Computed values

| Compound | Symmetry | System | Functional | Remark | Result |
|---|---|---|---|---|---|
| Mg2CdZn3Te6 | P1 | neutral vacant tellurium site (Va_Te) (site 6 of 6), 24-atom cell | r2SCAN meta-GGA | - | computed widest band gap in the vicinity of the Fermi level 1.872 eV; computed energy gap between occupied and unoccupied states 1.872 eV |
| Y2Au3Ga4Al | C222 | Li substituting for Ga (site 3 of 3), 1 in 12 | vdW-DF-C09 | - | electronic DOS in a window of about ±0.4 eV centered on the Fermi energy 0.401 states/eV per atom |
| MnAsSeS3 | P-1 | - | r²SCAN+rVV10 | - | average distance from S to its 3 nearest neighbors 2.396 angstrom |
| K4BeAs2 | R-3m | tellurium replacing arsenic (Te_As), 1 in 8 | WC | doubtful: it includes the strain energy of another functional's geometry | substitution energy -0.07 eV |